When a surface Rh atom (bonded to 9 Rh, and to 2 C of the adsorbate; 0.2 Å above the adsorbate-free surface's top heavy atom; one of 2 alike) beside intact adsorbed CoCp2 on uncovered (111) face of rhodium (adsorbed at a surface density of 1.01 × 10¹⁴ per cm²) is calculated with r²SCAN+rVV10 (remark: partly dissociated, with a bond stretched by over 18%; includes a rearrangement of the slab), the shortest Rh–Rh bond length is 2.67 Å, the maximum Rh–Rh bond length is 2.79 Å and the bond length between surface Rh and adsorbate C is 2.16 Å.